Computed values

DFT (r2SCAN) run on zinc-blende GaAs (space group F-43m), N on As's site next to O on As's site, charge +1, atom: N with 4 Ga at 1.97 to 2.11 Å, part of the defect finished: QTAIM atomic charge of N in the ground state = -1.34 e
RPBE//rev-vdW-DF2 run on the reaction C2H5* → C2H4* + H* on Al-terminated θ-CuAl2(001) precovered with 10.9 N per nm², 1.46 nm² cell (remark: not checked against measurements; the surface itself rearranges; may include a further rebuilding of the surface) finished: reaction energy relative to isolated adsorbed species, without coadsorbate interactions = 1.37 eV
r2SCAN+rVV10 run on initially bare RuAl(110), after adsorbing 12.0 F per nm², 1.00 nm² cell (remark: a rebuilt layer, which a real surface needn't reach; r2SCAN+rVV10's magnetism here may be an artefact) finished: ⟨q_Bader⟩ before modification, surface Al sites taking up 1 added F = 1.72 e, mean atoms-in-molecules (AIM) Bader charge after the modification for surface Al having 1 added F in its coordination shell = 2.06 e, mean d(Al–Ru) of intact back bonds, pre-modification, surface Al receiving 1 added F = 2.572 Å, mean d(Al–Ru) of intact back bonds, post-modification, surface Al with 1 added F = 2.572 Å
r2SCAN + Boltzmann transport with a constant mean free path run on MnP-type PdSi (space group Pnma, no. 62), r2SCAN-optimized geometry with lattice parameters b < a < c (remark: this method missed its lab check; the bands' parts of the mean Hall coefficient nearly cancel, so unequal scattering could change even its sign) finished: ordinary Hall effect (OHE) coefficient in a weak a-axis magnetic field at 295 K (negative for electrons) = 0.648 ×10⁻¹⁰ m³/C, ordinary Hall effect (OHE) coefficient in a weak b-axis magnetic field at 295 K (negative for electrons) = -3.72 ×10⁻¹⁰ m³/C, normal Hall coefficient at 295 K in a weak magnetic field parallel to c (negative for n-type conduction) = 0.159 ×10⁻¹⁰ m³/C, ordinary ⟨RH⟩ (295 K, B → 0, orientation average) = -0.971 ×10⁻¹⁰ m³/C
transition-state theory on optB88-vdW//r2SCAN+rVV10 run on amorphous MoO3, OH coverage 4.1 nm⁻² (native MoOx model), MoCl5 adsorbed on a full inhibitor layer of ethanol (bound by EtOH + OH* → C2H5O* + H2O; 3.4 per nm²), in-plane cell area 1.46 nm², pressure of the gas 10 Pa (remark: not checked against measurements; one patch of a glass that a learned potential made; with estimated vibrations) finished: lg θeq for molecular adsorption at 400 °C, with no reactions considered = -2.7
DFT (r2SCAN) run on Cu2O (space group Pn-3m, no. 224), N_O, charge -1, Td symmetry, atom: the defect's N, with 4 Cu as neighbours finished: Einstein wavenumber ν̃_E in the stiffest direction with the remaining atoms held fixed = 649 cm⁻¹, Einstein wavenumber along the intermediate principal axis (all other atoms fixed) = 648 cm⁻¹, ν̃_E (softest axis, all other atoms fixed) = 647 cm⁻¹
RPBE ΔSCF on r2SCAN+rVV10 geometries run on clean (110) surface of molybdenum, C atom (in C4H9S; bonded to 2 H and 2 C; the higher in binding energy of 2 such) of reacted BuSH (split into C4H9S (on Mo) and H (on Mo)), surface coverage 0.89 nm⁻² (remark: not checked against measurements; other products may be lower) finished: core-level C 1s binding-energy shift (relative to C bonded to 2 H and 2 C in gaseous BuSH, 1.52 and 1.53 Å from its heavy neighbours, after adding the adsorbate-free surface's work function) = -1.09 eV
RPBE ΔSCF on r2SCAN+rVV10 geometries run on clean (111) surface of iridium, Br atom (bonded to 3 Ir of the surface) of reacted HBr (split into Br (on Ir) and H (on Ir)), surface coverage 0.98 nm⁻² (remark: not checked against measurements; other products may be lower) finished: Br 3d5/2 XPS chemical shift referenced to Br bonded to H in the free HBr molecule after addition of the adsorbate-free surface's work function = -2.64 eV
optB88-vdW//PBE0-D3(BJ) run on gas-phase reaction CH3C(CH2)OH → CH3CCH + H2O (remark: the same calculation in ωB97M-V missed its lab check on main-group barriers) finished: transition-state enthalpy relative to reactants at 298 K, one step = 309.9 kJ/mol
ωB97M-V/SMD//B3LYP-D4 run on aqueous cleavage of the B-O bond of B(OH)2-OPO(OH)2 (a cluster model of borophosphosilicate glass) by water (helped by H3PO4), with 3 extra explicit water molecules and 1 M etchant, via an associative route (remark: this method missed its lab check) finished: gas-phase electronic contribution to the activation free energy at 25 °C = 69.2 kJ/mol, implicit-solvent correction to the activation free energy at 25 °C = -40.2 kJ/mol, contribution of the zero-point energy change to the free energy of activation at 25 °C = -0.6 kJ/mol, ΔH_therm contribution to ΔG‡(25 °C) = -3.1 kJ/mol, entropic barrier −TΔS‡ at 25 °C = 6.4 kJ/mol
r2SCAN+rVV10 run on an adatom of Se on free-standing monolayer h-BN (remark: the conduction band edge is a weakly bound state; such values missed their lab check) finished: (1−/0) CTL below the CBM = 2.07 eV
HSE06 on r2SCAN geometries run on amorphous InZnO_x (In/Zn = 1/3), Zn atom (bonded to 4 O; to 3 O without the defect; 2.80 Å from the defect) at an O vacancy (charge +2; the missing O was bonded to 2 In and 2 Zn; nearest metals In at 1.6 Å, Zn at 2.8 Å, In at 2.8 Å, Zn at 3.2 Å and Zn at 3.2 Å) (remark: such values missed their lab check; a learned potential made the glass; includes a lasting rearrangement of the glass) finished: ⁶⁷Zn C_Q = 25.0 MHz
harmonic transition-state theory on r2SCAN+rVV10//rev-vdW-DF2 run on the reaction SiN* → N* + Si* on Si-terminated tetragonal MoSi2(112) (remark: the same calculation in rev-vdW-DF2 missed its lab check on barriers; the surface itself rearranges; the saddle has no imaginary mode on a rigid slab) finished: log10 kf(200 °C) in s⁻¹ = 6.8, log10 kf(300 °C) in s⁻¹ = 7.9, log10 kf(400 °C) in s⁻¹ = 8.7, log10 of the backward rate constant in site⁻¹ s⁻¹ at 300 °C and unit coverages = 7.5
HISS run on β-N4Si3 (space group P63/m, no. 176), N_Si, M_tot = 1 μ_B at q = +2, M_tot = 0 μ_B at q = +1 (remark: a lower electronic state was found; one vibration describes it poorly; such barriers missed their lab check, and real ones can be far lower) finished: classical h⁺ capture barrier (CCD curve crossing, q_initial = +1) = 0.59 eV
DFT (LDA) run on polar Pca2₁ ZrO2 containing Y on 12.5% of cation sites together with compensating O-site vacancies on 3.12% of O sites, (111) thin film under 0% epitaxial strain, equal biaxial, one Zr28Y4O62 SQS supercell, single-domain, Cartesian 1 along the longest lattice vector of the polar cell, 3 along +P with fluorite as the zero of polarization (remark: not checked against measurements; a more distorted form of the stress-free polar phase is lower) finished: e33 = -0.79 C m⁻², e31 = 1.50 C m⁻², e32 = -1.00 C m⁻², e15 = 0.18 C m⁻², e24 = 0.94 C m⁻²
r2SCAN+rVV10//rev-vdW-DF2 run on Rh(CH2CHCH2)3_ads on rhodium (111) (remark: the same calculation in rev-vdW-DF2 missed its lab check; the slab's lower magnetic state isn't used) finished: E_ads (negative if bound) = -1.62 eV, formation energy (reference species: Rh(s), CH4(g), H2(g)) = 9.87 eV
ωB97M-V//ωB97X-D3(BJ) run on the gas-phase dissociation InCl(NMe2) → In(NMe2) + Cl (remark: not checked against measurements) finished: BDE(0 K) = 2.47 eV
r2SCAN+rVV10//rev-vdW-DF2 run on dissociation of adsorbed CHC(O)CHCO into adsorbed CC(O)CHCO and H on Ru(10-11) (remark: not checked against measurements) finished: reaction energy relative to isolated adsorbed species, without coadsorbate interactions = -0.52 eV
rev-vdW-DF2 run on the reaction Me-amd* + H2O* → HMe-amd* + OH* on Ni(111), HMe-amd: N,N'-dimethylacetamidine, Me-amd: N,N'-dimethylacetamidinate (remark: this method missed its lab check) finished: energy barrier measured from the isolated adsorbed reactants = 0.22 eV
hybrid DFT (HSE06) run on bixbyite In2O3 (space group Ia-3), Ge on In's site next to N on O's site, charge +1, spin 1/2, on the In site with 6 O at a mean 2.18 Å, about C1 symmetry, nucleus: In with 6 O at 2.12 to 2.29 Å, 4.06 Å from the atom with the most spin (remark: this charge is never the stable one; the isotropic part lacks core polarization) finished: ¹¹⁵In HFC tensor principal value closest to zero = -11.4 MHz, ¹¹⁵In A-tensor principal component (middle in magnitude) = -11.9 MHz, principal ¹¹⁵In hyperfine coupling constant of largest magnitude = -12.0 MHz
transition-state theory on ωB97M-V//r2SCAN+rVV10 run on methylated a-SiO2 representing SiOCH, with surface densities of 2.8 nm⁻² for Si-CH3 and 1.4 nm⁻² for OH, reaction [C4H12NSi]* + Ru(tmm)(CO)3 → [C4H12NSi]Ru(tmm)(CO)2* + CO (Ru(tmm)(CO)3 = tricarbonyl(trimethylenemethane)ruthenium) at a full inhibitor layer of bis(dimethylamino)dimethylsilane (bound by SiMe2(NMe2)2 + H* → SiC4H12N* + C2H7N; 0.7 per nm²), in-plane cell area 1.45 nm², pressure of the gas 10 Pa (remark: not checked against measurements; an unconfirmed saddle; one patch of a glass that a learned potential made; the slab may have a lower form; with estimated vibrations) finished: Arrhenius Ea of the reaction from the adsorbed state at 250 °C = 1.83 eV, log10 of the forward rate constant from the adsorbed state (s⁻¹) at 250 °C = -4.5, log10(k_rev/s⁻¹) at 250 °C = 3.2, log10 γ (γ = reaction probability per collision) at 250 °C = -17.2
HSE06 + one-dimensional multiphonon theory run on m-HfO2, Mo_i, total magnetic moment 2 μB for q = +2 and 1 μB for q = +1, metastable configuration at q = +1 (remark: other routes probably dominate; depends on where the coupling is taken; such values missed their lab check badly, and real capture can be far faster) finished: direct multiphonon electron capture cross-section at 300 K, charge state +2 = 2.8e-21 cm², direct multiphonon electron capture cross-section at 150 K, charge state +2 = 9.8e-22 cm², direct multiphonon electron capture cross-section at 450 K, charge state +2 = 1.1e-20 cm², electron capture coefficient Cn at 300 K by direct multiphonon capture, initial charge state +2 = 2.7e-14 cm³/s, activation energy of the electron capture cross-section near 300 K, charge state +2 = 0.07 eV
transition-state theory on HSE06-D3(BJ)//r2SCAN+rVV10 with a CCSD(T) cluster correction run on Si(111) with a full layer of F, one on each top Si atom, etch step ClF(g) → Cl (on the site's own Si) + F (on the site's own Si), with the surface's Si-Si (the named bond) and Si-F parted (the first reaction of ClF near the Si-Si back bond of (*Si)3SiF), in-plane supercell area: 1.15 nm2 (remark: r2SCAN+rVV10 missed its lab check on barriers; another bond may react more easily) finished: log10 of the reaction rate per free site (s⁻¹) from the gas at 1 Torr and 25 °C = -11.6, log10 of the reaction rate per free site (s⁻¹) from the gas at 1 Torr and 250 °C = -5.3, log10 of the reaction rate per free site (s⁻¹) from the gas at 1 Torr and 600 °C = -1.8
a mean-field microkinetic model on r2SCAN+rVV10//rev-vdW-DF2 (worse than guessing on published processes) run on thermal ALD of RhSi on Si-terminated MnP-type RhSi(011) (axes b < a < c) from Rh(CH2CHCH2)3, then SiH3Cl, doses: 10 Pa for 2 s then 100 Pa for 10 s, with 5 s purges (remark: this model missed its lab check; growth from the precursor alone may be false; the precursor already loosens a ligand as it lands; the model has no sink for the precursor's carbon, so any that stays limits growth; some by-products' volatility is assumed; self-limited growth, with solid C favoured) finished: net Rh GPC at 300 °C = 3.1 atoms/nm², net Si GPC at 300 °C = 4.2 atoms/nm²